Calculated properties

| compound | symmetry | system | functional | remark | result |
|---|---|---|---|---|---|
| Al₃Ru₂ | I4/mmm, No. 139 | Ar trapped at a vacancy of Al, the lowest of the inequivalent Al sites, Ar next to 5 Ru and 9 Al | RPBE on rescaled r2SCAN geometries | not checked against measurements; the small cell strains the interstitial, raising its energy | vacancy trapping energy of interstitial argon neglecting zero-point energy (positive when trapping is favorable) 5.21 eV; trapping energy of interstitial argon at the vacancy (positive if trapping is favourable, including r2SCAN zero-point energy) 5.23 eV |
| α-cristobalite SiO₂(101) slab bearing 4.9 single silanols (≡Si-OH) per square nanometer of surface | - | band of the twist of CH2 bonded to two C (mixed with the rock of CH3 bonded to C; one mode per cell) at the reacting site before the step O-Ru(EtCp)* + N2H4 → O-Ru(NHNH2)* + EtCpH (earlier: Ru(EtCp)(dmpd) binds at O-H and loses dmpd as Hdmpd; dmpd = 2,4-dimethylpentadienyl), 1.6 nm² cell | r2SCAN+rVV10 | such values missed their lab check in r2SCAN+rVV10 | harmonic vibrational wavenumber ν̃ 1281 cm⁻¹; harmonic frequency of the deuterated isotopologue (D replacing H) 978 cm⁻¹ |
| HfO2/SiO2 on Si0.75Ge0.25(001) strained to Si | - | Si dangling bond (backed by two Ge and one Si) with added OH (charge 0; 0.3 Å into the amorphous SiO2 from the Si0.75Ge0.25/SiO2 interface at the channel's lower face; nearest its centre are O at 0.5 Å, H at 1.0 Å and Si at 1.3 Å) in a stack | PBEsol on HSE06 geometries | atoms' shifts narrowly missed their lab check; one small model of the interface; the alloy is an ordered stand-in | defect-induced Si 2p BE shift in the initial-state approximation (one atom, 4.7 Å from the defect center) 0.03 eV |
| the second transition state in the aqueous cleavage of the Ge-Ge bond of Ge(OH)-Ge at a corner of a ten-atom cage cut from germanium and capped with H, as on a (111) face (a cluster model of germanium) by OH⁻ | - | 3 further explicit waters, etchant at 1 mol/L, direct path with no adduct; at this point: H transfer | B3LYP-D4/C-PCM | - | Ge–Ge(leaving group) distance 4.142 Å; absolute value of the imaginary frequency 1332 cm⁻¹ |
| chlorine-terminated Ge(001)-2×1 surface | - | reaction GeH4(g) + Cl* → GeH3* + HCl(g) (exchange with a surface group; the two bonds swap partners) at a surface Sn atom next to Ge, 2.56 nm² cell | r2SCAN+rVV10 | - | zero-point energy correction to the activation energy from the adsorbed state -0.09 eV; difference in zero-point energy between the transition state and the separated reactants -0.05 eV; ZPE correction to the adsorption energy of the unreacted adsorbed state 0.04 eV; zero-point vibrational energy (ZPVE) correction to the reaction energy between separated reactants and separated products -0.02 eV |
| the gas-phase dissociative ionization e⁻ + TeMe(NHtBu) → TeMe + NHtBu⁺ (rearranged) + 2 e⁻ | - | - | r2SCAN-D4//ωB97X-D3(BJ) | not checked against measurements | minimum energy thermochemically required for the reaction at 0 K 6.87 eV |
| wurtzite CdS, space group P6₃mc (No. 186), doped with Cl at 2.78% of the S sites (5.5×10^20 cm^-3) | - | periodic array of neutral dopants, at the undoped r2SCAN+rVV10 lattice, no spin-orbit coupling | LAK on r2SCAN geometries | not checked against measurements | n/N_D 1 |
| substitutional Ta at the Al site of the Σ5 (310)[001] symmetric tilt grain boundary in CsCl-type IrAl | - | substituting on the most open Al site, one solute atom per 0.85 nm² | DFT-r2SCAN | not checked against measurements | segregation energy from substitutional solution in the IrAl bulk (negative when the solute is bound) -1.69 eV |
| wurtzite GaN with 33.3% Gd on the cation sublattice | - | (0001) film at +3% biaxial strain, one quasi-random Ga32Gd16N48 cell, uniform polarization reversal through the layered hexagonal structure | r2SCAN+rVV10 | this method missed its lab check; real films switch at far lower fields | intrinsic coercive field from max. dE/dP along the path, forward switching 23.4 MV/cm; intrinsic E_c from the steepest slope of the path (backward) 23.7 MV/cm |
| reduced-density amorphous InGaZnO₄ (ρ = 5.24 g cm⁻³) | - | O atom (neighbours Ga at 1.79 Å (which has 4 O), Ga at 1.92 Å (5 O), In at 2.23 Å (4 O); 3.41 Å from the defect) at an O vacancy with one H 3.9 Å away (charge 0; as H on metal; the missing O was bonded to 1 In, 2 Ga and 1 Zn; the metals nearest to the vacant site are In at 2.0 Å, Zn at 2.3 Å, Zn at 2.4 Å, In at 2.6 Å and Zn at 3.5 Å) | LAK on r2SCAN geometries | a learned potential made the glass; it may ionize in a larger cell; this form is never the stable one in HSE06 | s-orbital spin population in the atom's PAW sphere 0.005 electrons; n_p↑ − n_p↓ within the atomic PAW sphere 0.035 electrons |
| thermal ALD of CoSi on Co/Si-terminated CoSi(100) from Co(iPr-amd)2, then SiCl4, then H2 | - | doses: 10 Pa for 2 s then 100 Pa for 10 s then 100 Pa for 10 s, with 5 s purges, iPr-amd: N,N'-diisopropylacetamidinate | a mean-field microkinetic model on optB88-vdW//rev-vdW-DF2 (worse than guessing on published processes) | this model missed its lab check; growth from the precursor alone may be false; the precursor already loosens a ligand as it lands; the model has no sink for the precursor's carbon, so any that stays limits growth; unlimited, CVD-like growth from an endless supply of gas, off the film's composition, with solid C favoured | net growth per cycle of cobalt at a deposition temperature of 400 °C 34 atoms/nm²; net growth per cycle of silicon at a deposition temperature of 400 °C 1.8 atoms/nm² |
| reaction Ru(hfac)2(CO)2* → Ru(hfac)2(CO)* + CO* on Ru(0001) precovered with 3.8 NH per nm² | - | 1.59 nm² cell, hfac: hexafluoroacetylacetonate | rev-vdW-DF2 | this method missed its lab check on clean surfaces' barriers | activation barrier relative to the adsorbed reactant 0.08 eV; change in transition-state energy from the clean surface, with both energies relative to the gas 0.25 eV |
| substitutional C on an O site with added H near the amorphous HfO₂/amorphous InGaZnO₄ interface | - | 0.9 Å into the amorphous InGaZnO4 from interface 1 | DFT-r2SCAN | one site in one model; includes a wider rearrangement of the stack; not checked against measurements | hydrogen binding energy (positive when bound, relative to the free atom) for a charge-conserving reaction at q = +2 1.59 eV; hydrogen binding energy (positive when bound, relative to the free atom) for a charge-conserving reaction at q = +1 3.73 eV; hydrogen binding energy (positive when bound, relative to the free atom) for a charge-conserving reaction at q = 0 2.59 eV; hydrogen binding energy (positive when bound, relative to the free atom) for a charge-conserving reaction at q = -1 4.25 eV |
| MoSi2 | I4/mmm | randomly placed Mo atoms on Si sites, 5.8 per 100 lattice sites, or 9% of the Si sites, begun with parallel moments | DFT-PBEsol | relaxed without spin | shortest Mo–Mo distance 2.37 Å; minimum interatomic distance r_min for Mo-Si pairs 2.40 Å; shortest Si–Si distance 2.42 Å |
| reaction of SiF₃(Si(GeH₃)(SiH₃)₂) with H₂O in water to form SiF₃(OH) and SiH(GeH₃)(SiH₃)₂ | - | undissociated molecules at 1 mol/L in pure water, no explicit solvent | ωB97M-V/C-PCM//B3LYP-D4 | checked against only a few measurements | G(products) − G(reactants) at 25 °C -111.1 kJ mol⁻¹ |
| wurtzite AlN(0001) film sandwiched between Ti-terminated TiN(111) electrodes under short-circuit conditions | - | 8 cation planes thick, rock-salt TiN strained to fit the film, abrupt single-domain model, with 1 N added for each outermost cation at its top interface, at the bottom electrode | PBEsol on r2SCAN+rVV10 geometries | the same calculation in r2SCAN+rVV10 missed its lab check; an electrode reconstructed; includes any change in the interface's bonding | switching-induced shift of the electron injection barrier (P away from minus toward the electrode) -0.36 eV |
| amorphous In-Ga oxide (In:Ga = 2:1) | - | O atom (bonded to 3 Ga; 2.95 Å from the defect) at an O vacancy holding two H (charge 0; as two H on metals; the missing O was bonded to 2 In and 2 Ga; nearest metals Ga at 2.0 Å, Ga at 2.0 Å, In at 2.6 Å, In at 2.6 Å and Ga at 3.5 Å) | LAK on r2SCAN geometries | such values missed their lab check; a learned potential made the glass | ¹⁷O NMR quadrupolar coupling parameter C_Q 6.78 MHz |
| interstitial H in amorphous In-Ga-Sn-Zn oxide (In:Ga:Sn:Zn = 2:1:1:2) | - | mean over sites, Fermi level at the conduction band minimum, against ½H2 | DD-PBE0 | a learned potential made the glass; not checked against measurements | E^f (q = +1) -0.56 eV; defect formation energy for q = -1, with only the hydride counted at q = -1 0.93 eV |
| perovskite PbTiO3 with 6 Zr for Ti in 8 formula units | - | one quasi-random cell, stress-free, space group Cc, pseudocubic axes a ≤ b ≤ c | r2SCAN+rVV10 | this method missed its lab check; the cell is polar, so this may be a frozen ferroelectric's response | wavenumber of the soft transverse optical phonon polarised along a 69 cm⁻¹; b-axis soft-mode frequency 69 cm⁻¹; soft-mode frequency along the c axis 90 cm⁻¹; relative weight of the soft mode in the phonon part of the permittivity (E ∥ a) 0.24; Δε_soft/ε_ion along b 0.24; soft-mode fraction of the ionic dielectric constant along c 0.11 |
| wurtzite aluminum nitride | - | Hf–Sc defect pair (HfAl–ScAl), charge -1, spin 1, about Cs symmetry, nucleus: Al with 4 N at 1.84 to 1.89 Å, 3.24 Å from the atom with the most spin, mean of 2 alike | PBEsol on HSE06 geometries | the isotropic part lacks core polarization | a_iso(²⁷Al) 15.8 MHz; axial part b of the aluminum-27 hyperfine interaction (A∥ = A_iso + 2b) 0.80 MHz |
| product complex of the gas-phase ligand exchange Sc(N(CH3)2)3 + Zn(C2H5)2 → Sc(N(CH3)2)2(C2H5) + Zn(N(CH3)2)(C2H5) | - | singlet | ωB97X-D3(BJ) | - | Zn–N distance (bond formed in the reaction) 2.04 Å; Zn-N MBO (bond formed on reaction) 0.43 |
| (001)-oriented BaTiO₃/BaSnO₃ perovskite superlattice | - | 3 and 1 cation planes in turn, stress-free, space group Amm2, pseudocubic axes a ≤ b, single domain at 0 K and fixed strain | DFT (LDA) | the same calculation in r2SCAN+rVV10 missed its lab check; the cell is polar, so this may be a frozen ferroelectric's response; its symmetry isn't settled | lowest principal value of the static dielectric constant κ 28.9; median eigenvalue of the static permittivity tensor ε_s 43.6; largest principal component of the total (electronic + ionic) static dielectric tensor 51.3 |
| amorphous 2:1:3 indium-gallium-zinc oxide | - | O atom (neighbours Ga at 1.88 Å (which has 4 O), Ga at 1.90 Å (5 O), Zn at 1.96 Å (4 O)), defect-free, quenched sample 3, 1 eV broadening, energy scale calibrated to ZnO's measured peak | LAK with a full core hole on r2SCAN geometries | not checked against measurements; a learned potential made the glass | O K-edge XANES peak height (absolute cross section, peak 1 of 2) 1.05 Mb; O K-edge absorption cross section at the 2nd of 2 peaks 0.84 Mb |
| amorphous indium zinc oxide with an atomic In:Zn ratio of 5:1 | - | In atom (bonded to 5 O at 2.07 to 2.45 Å), defect-free, quenched sample 3 | DFT-r2SCAN | such values missed their lab check, which had only other elements; a learned potential made the glass | ¹¹⁵In quadrupolar coupling constant C_Q -218 MHz; quadrupolar asymmetry 0.85 |